Simulation summary

Crystal & Symmetry & Case & Theory & Remark & Result \\
\hline
Ti2Ta3W & P-1 & (01-1) surface & r2SCAN & on (01−1), O next to Ta and Ti, H to Ta, Ti and W & r2SCAN H2O* dissociation barrier 0.18 eV; r2SCAN dissociative adsorption energy of H2O (adjacent fragments) -3.27 eV; ETS for H2O dissociation in r2SCAN -0.678 eV \\
Ni3Si2Zr (11-3) surface & C2/m, #12 & - & r2SCAN & on (11−3), O next to Zr, H to Ni and Zr & r2SCAN H2O* dissociation barrier 0.48 eV; r2SCAN dissociative adsorption energy of H2O (adjacent fragments) -1.83 eV; ETS for H2O dissociation in r2SCAN -0.607 eV \\
hexagonal GeMn3 (10-10) surface & - & - & r2SCAN & on (10−10), next to Mn & r2SCAN H2O* dissociation barrier 0.75 eV; energy barrier for dissociating gaseous H2O on the surface (r²SCAN) 0.12 eV; r2SCAN dissociative adsorption energy of H2O (adjacent fragments) -0.82 eV; ETS for H2O dissociation in r2SCAN 0.119 eV \\
Hf5Sn3B & P63/mcm & (10-10) surface & r2SCAN & on (10−10), O next to Hf, H to Hf and Sn & r2SCAN H2O* dissociation barrier 0.44 eV; ETS for H2O dissociation in r2SCAN -0.516 eV \\
FeHf6Pb2 (0001) surface & P-62m, #189 & - & r2SCAN & on (0001), O next to Hf, H to Fe and Hf & r2SCAN H2O* dissociation barrier 0.08 eV; ETS for H2O dissociation in r2SCAN -1.044 eV; r2SCAN dissociative adsorption energy of H2O (adjacent fragments) -3.04 eV \\
B2Nb3 (201) surface & P4/mbm, #127 & - & r2SCAN & on (201), next to Nb & r2SCAN H2O* dissociation barrier 0.18 eV; ETS for H2O dissociation in r2SCAN -0.792 eV \\
GeNbRh (210) surface & Pnma, #62 & - & r2SCAN & on (210), O next to Nb, H to Nb and Rh & r2SCAN H2O* dissociation barrier 0.67 eV; ETS for H2O dissociation in r2SCAN -0.28 eV; r2SCAN dissociative adsorption energy of H2O (adjacent fragments) -1.93 eV \\
MnNiAs & Pnma & (210) surface & r2SCAN & on (210), O next to Mn, H to Ni & r2SCAN H2O* dissociation barrier 1.03 eV; energy barrier for dissociating gaseous H2O on the surface (r²SCAN) 0.42 eV; ETS for H2O dissociation in r2SCAN 0.422 eV \\
ordered In0.5Ga0.5Bi (102) surface & I-42d, #122 & - & r2SCAN & on (102), O next to Ga, H to Bi & r2SCAN H2O* dissociation barrier 1.33 eV; energy barrier for dissociating gaseous H2O on the surface (r²SCAN) 0.77 eV; r2SCAN dissociative adsorption energy of H2O (adjacent fragments) 0.11 eV; ETS for H2O dissociation in r2SCAN 0.765 eV \\
V2Sb & I4/mmm & (001) surface & r2SCAN & on (001), O next to V, H to Sb & r2SCAN H2O* dissociation barrier 1.33 eV; energy barrier for dissociating gaseous H2O on the surface (r²SCAN) 0.52 eV; r2SCAN dissociative adsorption energy of H2O (adjacent fragments) 0.14 eV; ETS for H2O dissociation in r2SCAN 0.517 eV \\
Hf2Sn (210) surface & Pnma, #62 & - & r2SCAN & on (210), next to Hf & r2SCAN H2O* dissociation barrier 0.27 eV; r2SCAN dissociative adsorption energy of H2O (adjacent fragments) -3.79 eV; ETS for H2O dissociation in r2SCAN -0.626 eV \\
Au3Zn (R2) & - & (201) surface & r2SCAN & on (201), O next to Zn, H to Au & r2SCAN H2O* dissociation barrier 1.26 eV; energy barrier for dissociating gaseous H2O on the surface (r²SCAN) 0.73 eV; ETS for H2O dissociation in r2SCAN 0.728 eV \\
In2IrSm (010) surface & Cmcm, #63 & - & r2SCAN & on (010), O next to Sm, H to Ir & r2SCAN H2O* dissociation barrier 0.35 eV; r2SCAN dissociative adsorption energy of H2O (adjacent fragments) -1.99 eV; ETS for H2O dissociation in r2SCAN -0.473 eV \\
Co (111) surface & Fm-3m, #225 & - & r2SCAN & on (111) & r2SCAN H2O* dissociation barrier 0.79 eV; energy barrier for dissociating gaseous H2O on the surface (r²SCAN) 0.46 eV; r2SCAN dissociative adsorption energy of H2O (adjacent fragments) -0.84 eV; ETS for H2O dissociation in r2SCAN 0.459 eV \\
ErMnSi (101) surface & Pnma, #62 & - & r2SCAN & on (101), O next to Er, H to Er and Mn & r2SCAN H2O* dissociation barrier 0.25 eV; ETS for H2O dissociation in r2SCAN -0.777 eV \\
NbMnB3 & Cmcm & (150) surface & r2SCAN & on (150), O next to Mn, H to B and Mn & r2SCAN H2O* dissociation barrier 0.52 eV; r2SCAN dissociative adsorption energy of H2O (adjacent fragments) -1.56 eV; ETS for H2O dissociation in r2SCAN -0.227 eV \\
Pd3Tl2S2 & R-3m & (0001) surface & r2SCAN & on (0001), O next to Tl, H to S & r2SCAN H2O* dissociation barrier 1.32 eV; energy barrier for dissociating gaseous H2O on the surface (r²SCAN) 0.83 eV; r2SCAN dissociative adsorption energy of H2O (adjacent fragments) 0.77 eV; ETS for H2O dissociation in r2SCAN 0.832 eV \\
Ni3SiTa2 Laves phase (0001) surface & - & - & r2SCAN & on the Ta side of (0001), next to Ta & r2SCAN H2O* dissociation barrier 0.49 eV; ETS for H2O dissociation in r2SCAN -0.612 eV; r2SCAN dissociative adsorption energy of H2O (adjacent fragments) -2.16 eV \\
Cu4Ge2Tm (211) surface & P42/mnm, #136 & - & r2SCAN & on (211), O next to Tm, H to Ge and Tm & r2SCAN H2O* dissociation barrier 0.63 eV; ETS for H2O dissociation in r2SCAN -0.524 eV \\
antiperovskite Sc3InN & Pm-3m & (100) surface & r2SCAN & on the Sc2N side of (100), nearest to Sc & r2SCAN H2O* dissociation barrier 0.15 eV; ETS for H2O dissociation in r2SCAN -0.65 eV \\
CoGaTi (11-21) surface & P-62m, #189 & - & r2SCAN & on the CoGa side of (11−21), O next to Ti, H to Co and Ti & r2SCAN H2O* dissociation barrier 0.54 eV; r2SCAN dissociative adsorption energy of H2O (adjacent fragments) -1.93 eV; ETS for H2O dissociation in r2SCAN -0.477 eV \\
rock-salt CNb (100) surface & - & - & r2SCAN & on (100), O next to Nb, H to C and Nb & r2SCAN H2O* dissociation barrier 0.67 eV; energy barrier for dissociating gaseous H2O on the surface (r²SCAN) 0.10 eV; ETS for H2O dissociation in r2SCAN 0.097 eV \\
InNi2Th (010) surface & Pmma, #51 & - & r2SCAN & on the ThNi side of (010), O next to Th, H to Ni and Th & r2SCAN H2O* dissociation barrier 0.12 eV; ETS for H2O dissociation in r2SCAN -0.786 eV; r2SCAN dissociative adsorption energy of H2O (adjacent fragments) -2.59 eV \\
LaN2Ti (001) surface & Pmmn, #59 & - & r2SCAN & on (001), O next to La, H to La and N & r2SCAN H2O* dissociation barrier 0.02 eV; ETS for H2O dissociation in r2SCAN -0.986 eV \\